Computed values

amorphous Ni₅₀Mo₃₂W₁₈ alloy; r²SCAN (remark: a learned potential made the glass; some cells are partly ordered; this method failed its lab check); thermal conductivity κ at 600 K: 12.6 W/(m K)
amorphous W35Ni25P25B15; r²SCAN (remark: a learned potential made the glass; this method failed its lab check); thermal conductivity κ at 600 K: 7.28 W/(m K)
amorphous Zr₆₈Cu₁₄P₁₈ alloy; r²SCAN (remark: a learned potential made the glass; this method failed its lab check); thermal conductivity κ at 600 K: 8.71 W/(m K)
amorphous Mo₇₀Ge₃₀ alloy (at.%); r²SCAN (remark: a learned potential made the glass; some cells are partly ordered; this method failed its lab check); thermal conductivity κ at 100 K: 2.15 W/(m K); thermal conductivity κ at 150 K: 3.04 W/(m K); thermal conductivity κ at 200 K: 3.87 W/(m K); thermal conductivity κ at 250 K: 4.67 W/(m K); thermal conductivity κ at 400 K: 7.04 W/(m K); thermal conductivity κ at 500 K: 8.67 W/(m K)